{"formula": "HfRuPtSi2", "sg": "I-4m2", "xc": "PBE+SOC", "density of states N(E) averaged over approximately E_F ± 0.2 eV [states/eV per atom]": 0.350}
{"formula": "A15 Mo3Al", "sg": "Pm-3n", "xc": "PBE", "calculated band gap [eV]": 0.0, "measured": "band gap 0 eV (A15, a metal, no gap)"}